Simulation summary

## TeS₃(111) (space group Im3̄m, #229), 6.4 Å thin film
PBE results
mean distance to the nearest neighbour: 2.372 Å
distance between the film's outermost nuclei: 4.933 Å
shortest distance between two atoms: 2.266 Å

## wurtzite ZnS(101̄0) (space group P6₃mc, #186), 13.1 Å thin film
PBEsol results
mean distance to the nearest neighbour: 2.279 Å
distance between the film's outermost nuclei: 11.26 Å
shortest distance between two atoms: 2.197 Å

## PbSi2C3 (space group Imm2), (100) surface, 4.9 Å film
PBE results
mean distance to the nearest neighbour: 1.834 Å
distance between the film's outermost nuclei: 3.886 Å
shortest distance between two atoms: 1.561 Å

## LiBiO₃(112̄0) (space group R3̄c, #167), 10.9 Å thin film
PBE results
mean distance to the nearest neighbour: 1.971 Å
distance between the film's outermost nuclei: 10.35 Å
shortest distance between two atoms: 1.876 Å

## PdNiGe₂(100) (space group Pmn2₁, #31), 3.6 Å thin film
PBE results
mean distance to the nearest neighbour: 2.480 Å
distance between the film's outermost nuclei: 2.728 Å
shortest distance between two atoms: 2.480 Å

## tetragonal MoO₂(001), 4.8 Å thin film
PBE results
mean distance to the nearest neighbour: 1.880 Å
distance between the film's outermost nuclei: 2.775 Å
shortest distance between two atoms: 1.865 Å

## hexagonal close-packed Ni(101̄0), 12.9 Å thin film
PBE results
mean distance to the nearest neighbour: 2.452 Å
distance between the film's outermost nuclei: 11.26 Å
shortest distance between two atoms: 2.412 Å

## MnCoSn₂(110) (space group Fm3̄m, #225), 4.4 Å thin film
PBEsol results
remark: not the ground state
mean distance to the nearest neighbour: 2.705 Å
distance between the film's outermost nuclei: 2.809 Å
shortest distance between two atoms: 2.681 Å

## RhCo (space group P-6m2), (11-20) surface, 9.2 Å film
PBEsol results
mean distance to the nearest neighbour: 2.468 Å
distance between the film's outermost nuclei: 7.866 Å
shortest distance between two atoms: 2.384 Å

## MoCoNiSi₆(100) (space group I4mm, #107), 7.3 Å thin film
PBE results
mean distance to the nearest neighbour: 2.344 Å
distance between the film's outermost nuclei: 5.872 Å
shortest distance between two atoms: 2.287 Å

## ordered Cs₀.₅K₀.₅Br, slab model of the (112̄0) surface, roughly 7 Å in thickness, outermost Cs sites occupied by Rb
PBEsol results
mean distance to the nearest neighbour: 3.205 Å
height between the outermost atoms: 4.452 Å
distance from a replaced site to the nearest atom of the rest of the film: 3.290 Å

## TiMoC(112̄0) (space group P3m1, #156), 7.5 Å thin film
PBE results
mean distance to the nearest neighbour: 2.057 Å
distance between the film's outermost nuclei: 5.979 Å
shortest distance between two atoms: 1.991 Å

## LaCuSb₂(100) (space group P4/nmm, #129), 6.6 Å thin film
PBE results
mean distance to the nearest neighbour: 2.852 Å
distance between the film's outermost nuclei: 4.887 Å
shortest distance between two atoms: 2.564 Å

## zinc-blende CdO(110), 7.3 Å thin film
PBE results
mean distance to the nearest neighbour: 2.160 Å
distance between the film's outermost nuclei: 5.506 Å
shortest distance between two atoms: 2.111 Å

## LaRu₂As₂(100) (space group I4/mmm, #139), 8.4 Å thin film
PBEsol results
mean distance to the nearest neighbour: 2.522 Å
distance between the film's outermost nuclei: 6.671 Å
shortest distance between two atoms: 2.347 Å

## B1 InN(001), 7.0 Å thin film
PBEsol results
mean distance to the nearest neighbour: 2.302 Å
distance between the film's outermost nuclei: 4.612 Å
shortest distance between two atoms: 2.298 Å